Simulation summary

Q: What does r2SCAN+D3(BJ)-ATM give for tetragonal BiCs$_{2}$OF$_{5}$ in #107?
A: The energy of formation is -2.37 eV per atom.

Task: estimate the SCAN result for chalcopyrite ZnGeP2 in I-42d (-1% biaxial strain in the (001) plane).
Answer: energy relative to the unstrained cell 2.020 meV/atom and mean in-plane stress, positive in tension -1.590 GPa